1. half-Heusler YNiBi [F-43m], (111)-oriented surface, Bi-terminated, with Ni beneath: r2SCAN work function φ 4.8 eV
2. YScCu2As4 [P4mm], (102) surface, ending in half a plane of As over ScCu: r2SCAN work function φ 4.2 eV
3. TaRu3 [Pm-3m], (110)-oriented surface, TaRu-terminated, with 2 Ru beneath: r2SCAN work function φ 4.3 eV
4. HoCd2 [P6/mmm], (10-11) surface, ending in Cd over Ho: r2SCAN work function φ 3.7 eV
5. Ca2TiNbO6 [P2_1/m], (001)-oriented surface, terminated by 2 O, with Ca beneath: r2SCAN work function φ 3.5 eV
6. La4ZnGa3 [I4/mmm], (101) surface, ending in La over Ga, La, Ga, La and Ga: r2SCAN work function φ 2.6 eV
7. bcc Nb, (100)-oriented surface, Nb-terminated, with Nb beneath: r2SCAN work function φ 3.5 eV [measured: work function = 4.02 eV (single crystal, (100) face)]
8. Sc2S [P4/nmm], (110)-oriented surface, Sc2S-terminated, with Sc2S beneath: r2SCAN work function φ 3.1 eV
9. Zr5AlPb2 [I4/mcm], (110)-oriented surface, Zr2Pb2-terminated, with 2 Zr beneath: r2SCAN work function φ 4.1 eV
10. Mg(NO3)3 [Cc], (001) surface, ending in O over O and O: r2SCAN work function φ 8.0 eV
11. LaYCuSi3 [Fmmm], (111)-oriented surface, terminated by 2 Si, with LaY beneath: r2SCAN work function φ 3.8 eV
12. YPd2Si2 [I4/mmm], (001)-oriented surface, Y-terminated, with Si beneath: r2SCAN work function φ 2.9 eV
13. RbHg2 [Imma], (011)-oriented surface, Hg-terminated, with Hg and Rb beneath: r2SCAN work function φ 2.7 eV
14. NbSe5 [Cmcm], (010)-oriented surface, terminated by 2 Se, with Se beneath: r2SCAN+rVV10 work function φ 4.4 eV
15. BaNb4O6 [P4/mmm], (101)-oriented surface, terminated by a half-occupied layer of NbO2, with NbO2 and BaNb beneath: r2SCAN work function φ 3.0 eV
16. La8Bi4SbTe3 [R-3m], (10-11)-oriented surface, terminated by a half-occupied layer of La, with Bi2SbTe beneath: r2SCAN+rVV10 work function φ 2.0 eV
17. TaW7 [Im-3m], (110) surface, ending in TaW3 over 4 W: r2SCAN work function φ 4.8 eV
18. CaLa3Au2 [Pmc2_1], (011)-oriented surface, La-terminated, with La, Au and La beneath: r2SCAN work function φ 2.7 eV
19. tetragonal BaNi2P4, (101)-oriented surface, Ba-terminated, with NiP beneath: r2SCAN work function φ 1.5 eV
20. ScMg5In2 [Amm2], (100)-oriented surface, ScMg2In-terminated, with Mg3In beneath: r2SCAN work function φ 3.7 eV
21. ScTiCu4In2 [P4/mmm], (001) surface, ending in 2 Cu over TiIn: r2SCAN work function φ 4.5 eV
22. PuPd2Si2 [I4/mmm], (103)-oriented surface, Pd-terminated, with Si beneath: r2SCAN work function φ 4.0 eV
23. La3Ti2O7 [I4/mmm], (001) surface, ending in La over O: r2SCAN work function φ 2.8 eV
24. tetragonal TiRh, (001)-oriented surface, Ti-terminated, with Rh beneath: r2SCAN work function φ 3.7 eV